{"formula": "LaY2LuO6", "sg": "#156", "xc": "MACE-MPA-0 (machine-learned potential)", "ΔE_f [eV/atom]": -3.63}
{"formula": "WHfS4", "sg": "#160", "xc": "PBE+D3(BJ)", "ΔE_f [eV/atom]": -1.14}
{"formula": "AuIn", "sg": "#156", "xc": "PET-OMAD-S (machine-learned potential)", "remark": "doubtful: it relaxed to a cell whose proportions differ from the given one's by over 8%", "ΔE_f [eV/atom]": -0.04, "measured": "AuIn (phase not stated): formation enthalpy -10.8 kcal/mol, or -0.234 eV/atom (298.15 K)"}
{"formula": "Li4NbFe3O8", "sg": "#12", "xc": "PBE+U", "ΔE_f [eV/atom]": -2.18}
{"formula": "SiO2", "sg": "I41/amd", "xc": "r2SCAN meta-GGA", "remark": "doubtful: it includes the strain energy of another functional's geometry", "ΔE_f [eV/atom]": -2.84, "measured": "SiO2 (phase not stated): formation enthalpy -217.7 kcal/mol (298 K, crystalline)"}
{"formula": "Ta5AlSiC3", "sg": "R3m", "xc": "SevenNet-l3i5 (machine-learned potential)", "ΔE_f [eV/atom]": -0.59}
{"formula": "Si3CGe2", "sg": "#156", "xc": "PW91", "ΔE_f [eV/atom]": 0.34}
{"formula": "CaIrO3-type Ga2O3", "sg": "#63", "xc": "PBEsol+D3", "remark": "doubtful: it includes the strain energy of another functional's geometry", "ΔE_f [eV/atom]": -1.76, "measured": "Ga2O3 (monoclinic, C2/m): formation enthalpy -1089.1 kJ/mol (298 K)"}
{"formula": "CoAg3Cu2Sn6", "sg": "#164", "xc": "r2SCAN meta-GGA", "remark": "doubtful: it includes the strain energy of another functional's geometry", "ΔE_f [eV/atom]": 0.09}
{"formula": "ZnSiO3", "sg": "#62", "xc": "r2SCAN meta-GGA", "remark": "doubtful: it includes the strain energy of another functional's geometry", "ΔE_f [eV/atom]": -2.29, "measured": "ZnSiO3 (phase not stated): formation enthalpy -294.6 kcal/mol, or -2.555 eV/atom (298 K)"}
{"formula": "BiNbC2", "sg": "#186", "xc": "PET-OMAD-S (machine-learned potential)", "remark": "doubtful: it includes the strain energy of another functional's geometry", "ΔE_f [eV/atom]": 0.85}
{"formula": "BaSrZr2O6", "sg": "P4/mmm", "xc": "DFT (PBEsol)", "ΔE_f [eV/atom]": -3.39}
{"formula": "ZnN2H4S", "sg": "#4", "xc": "PET-OMAD-S (machine-learned potential)", "ΔE_f [eV/atom]": -0.38}
{"formula": "ordered Hf1.5Zr1.5C2", "sg": "#156", "xc": "DFT (PBE)", "remark": "doubtful: it includes the strain energy of another functional's geometry", "ΔE_f [eV/atom]": -0.78}
{"formula": "YSc2Al2N5", "sg": "#44", "xc": "PET-MAD-S 1.6+D3(BJ) (machine-learned potential)", "ΔE_f [eV/atom]": -1.74}
{"formula": "CaSnNCl", "sg": "#160", "xc": "PBE+D3(BJ)", "ΔE_f [eV/atom]": -1.13}